Calculated properties

formula	space group	system	theory	remark	b(⁹¹Zr) (axial hf coupling, A∥ = a + 2b) [MHz]
monoclinic ZrO2	P21/c	vacancy of O next to a vacancy of Zr, charge -3, spin 1/2, on the O site with 3 Zr at a mean 2.09 Å, about C1 symmetry, nucleus: Zr with 7 O at 2.06 to 2.28 Å, 3.39 Å from the atom with the most spin	PBEsol on HSE06 geometries	hardly checked against measurements for such a metal; the orbital term is left out, and may be large; the isotropic part lacks core polarization	0.59
ordered Hf0.5Zr0.5O2	#7	vacancy–carbon complex (Va_O–C_O), polar orthorhombic phase, Hf and Zr in alternate (001) planes, charge +1, spin 1/2, on the O site with 2 Hf and 2 Zr at a mean 2.19 Å and the O site with 2 Hf and 2 Zr at a mean 2.19 Å, about C1 symmetry, nucleus: Zr with 6 O at 2.06 to 2.28 Å and 1 C at 2.32 Å, 2.32 Å from the atom with the most spin	HSE06	this charge is never the stable one; the isotropic part lacks core polarization	-7.43